Q: What does HSEsol give for a (11-20)-cut slab of ordered GaP<sub>0.5</sub>Sb<sub>0.5</sub> (approximately 8 Å thick, with Bi on the outermost Sb sites)?
A: The theoretical lowest direct bandgap is 1.672 eV.